When Ge₃Si₃Sn₂ [R3m, no. 160] is calculated with DFT-r2SCAN, the a is 4.108 Å, the cell parameter along the c axis is 40.42 Å, the mass density is 4.549 g/cm³ and the mean nearest-neighbour (NN) spacing is 2.460 Å.